Computed values

Calculations on RuRhPt6 (space group P4/mmm, tetragonal) with r2SCAN meta-GGA yield an asymmetry parameter of the electric field gradient at Rh of 0.25.
Calculations on HfPd2Au4 (space group C2/m, monoclinic) with r2SCAN meta-GGA yield an asymmetry parameter of the electric field gradient at Hf of 0.28.
With r2SCAN meta-GGA, we obtain for AgHg(CO3)2 (space group C2/c, monoclinic) an asymmetry parameter of the electric field gradient at Ag of 0.16, a Vzz(Hg) of 18.9 ×10²¹ V/m², an asymmetry parameter of the electric field gradient at Hg of 0.82, a magnitude of the Hg quadrupole coupling constant of 177 MHz and a maximum mercury nuclear quadrupole resonance (NQR) frequency of 97.8 MHz.
With r2SCAN meta-GGA, we obtain for WCoRuIr (space group Pmmm) an asymmetry parameter of the electric field gradient at W of 0.68, a Vzz(Co) of -0.94 ×10²¹ V/m², an asymmetry parameter of the electric field gradient at Co of 0.18, a magnitude of the Co quadrupole coupling constant of 9.52 MHz and a maximum cobalt nuclear quadrupole resonance (NQR) frequency of 2.03 MHz.
With r2SCAN meta-GGA, we obtain for LaSc2NiIr2Sn3 (space group Amm2, orthorhombic) an asymmetry parameter of the electric field gradient at La of 0.72.
With r2SCAN meta-GGA, we obtain for CrRh5Pt6 (space group Immm, orthorhombic) an asymmetry parameter of the electric field gradient at Cr of 0.02.
With r2SCAN meta-GGA, we obtain for LaRhAu (space group Pmma, orthorhombic) an asymmetry parameter of the electric field gradient at Rh of 0.70.
Calculations on La2Pt4ZnSb3 (space group P-4m2, tetragonal) with r2SCAN meta-GGA yield an asymmetry parameter of the electric field gradient at La of 0.07.